DFT results

| Formula | System | Method | Remark | Quadrupole coupling C_Q of ¹⁷O [MHz] |
|---|---|---|---|---|
| InGaZnO4 (amorphous, low density, 4.75 g/cm³) | O atom (bonded to 1 In, 1 Ga and 2 Zn; 3.41 Å from the defect) at an O vacancy (charge 0; the missing O was bonded to 1 Ga and 2 Zn; nearest metals Ga at 1.5 Å, Zn at 1.7 Å, Zn at 2.8 Å, In at 3.1 Å and Ga at 3.6 Å) | HSE06 on r2SCAN geometries | such values missed their lab check; a learned potential made the glass | 2.81 |